Task: estimate the optB86b-vdW result for Rh<sub>3</sub>Al<sub>3</sub>Si [R-3m, No. 166].
Answer: density of states within about 0.2 eV of the Fermi energy 0.527 states/eV per atom

Task: estimate the PBEsol result for Ba<sub>3</sub>GeAlSn<sub>2</sub> [Imm2, No. 44] (under uniaxial strain of -1.5% in the [100] direction).
Answer: density of states within about 0.2 eV of the Fermi energy 0.520 states/eV per atom, strain energy E<sub>s</sub> 1.584 meV per atom and stress along the uniaxial loading direction (positive for tension) -0.925 GPa

Task: estimate the r2SCAN result for BaYCu<sub>2</sub>Pb<sub>2</sub> [P-3m1, No. 164].
Answer: density of states within about 0.2 eV of the Fermi energy 0.426 states/eV per atom

Task: estimate the PBEsol result for Pt<sub>7</sub>Pd<sub>2</sub> [P-62m, No. 189].
Answer: density of states within about 0.2 eV of the Fermi energy 1.873 states/eV per atom, G<sub>Hill</sub> 36.97 GPa, Young's modulus (Voigt–Reuss–Hill average) 106.0 GPa, elastic stiffness c11 329.3 GPa, elastic stiffness c12 280.0 GPa and elastic stiffness c13 168.8 GPa

Task: estimate the r2SCAN result for ZrMnZn<sub>3</sub>Hg [R3m, No. 160] (under uniaxial strain of +1.6% in the [0001] direction).
Answer: density of states within about 0.2 eV of the Fermi energy 0.624 states/eV per atom, spin polarisation in the vicinity of the Fermi level -25.95 % and maximum local spin moment 3.838 Bohr magnetons

Q: What does rMS-RPBEl give for CaPt<sub>6</sub>B<sub>2</sub> [P6/mmm, No. 191]?
A: The density of states within about 0.2 eV of the Fermi energy is 0.298 states/eV per atom.

Q: What does TPSS give for Mg4GaPb5 [P4/mmm]?
A: The density of states within about 0.2 eV of the Fermi energy is 0.433 states/eV per atom.

Q: What does HSE06 give for ZrW2TaSi4 [C2/m]?
A: The density of states within about 0.2 eV of the Fermi energy is 0.406 states/eV per atom.

Q: What does vdW-DF2 give for Pd6NiAg [P4/mmm]?
A: The density of states within about 0.2 eV of the Fermi energy is 1.446 states/eV per atom, the spin polarisation in the vicinity of the Fermi level is -38.65 % and the maximum local spin moment is 0.733 Bohr magnetons.

Q: What does PBEsol give for ThCr2Ge2 [I4/mmm] (at 7.5 GPa)?
A: The density of states within about 0.2 eV of the Fermi energy is 0.782 states/eV per atom and the maximum local spin moment is 2.078 Bohr magnetons.

Task: estimate the HSE06 result for bcc Zr.
Answer: density of states within about 0.2 eV of the Fermi energy 1.542 states/eV per atom and average v<sub>F</sub> 4.672 10⁵ m/s

Q: What does r2SCAN give for BaCu<sub>2</sub>O<sub>3</sub> [Cmmm, No. 65] (under biaxial strain of -1% in the (001) plane)?
A: The density of states within about 0.2 eV of the Fermi energy is 0.288 states/eV per atom, the strain energy E<sub>s</sub> is 3.240 meV per atom and the average in-plane stress (tensile positive) is -3.344 GPa.